Calculated properties

At the PBE level, NaLaSn2O6 (I-42m) shows a calculated bandgap of 1.72 eV.

At the HSE06 level, O2Ti (P3221) shows a calculated min. direct gap of 5.206 eV. Experiment gives O2Ti (anatase, I41/amd) a smallest direct gap of 3.5 eV.

According to PET-OMat-S (machine-learned potential), C4Mo3Si2Ta3 (P3m1) (remark: without LO-TO splitting) has a top zone-centre optical mode of 653 1/cm.

According to MACE-MPA-0 (machine-learned potential), PtS2Se2W (Imm2) (remark: without LO-TO splitting) has a top zone-centre optical mode of 353 1/cm.

According to r2SCAN, GaS2Tl (I4/mcm) (with the lattice vectors of TlGaSe2) has a mean nearest-neighbour (NN) spacing of 2.560 Å and a mean distance d_avg of the 2 nearest atoms from the S site of 2.337 Å.

According to AM05, cubic RbPbI3 (Pm-3m) (remark: without LO-TO splitting) has a top zone-centre optical mode of 62 1/cm.

At the r2SCAN level, Ga2S3 (R-3c) (with the lattice vectors of In2S3) shows a N(EF) of 0.013 states/eV per atom.

At the PBEsol level, GeSc2Se2Te2 (I-4m2) (remark: doubtful: the gap is so narrow that the bands may be crossed or inverted) shows a calculated bandgap of 0.09 eV.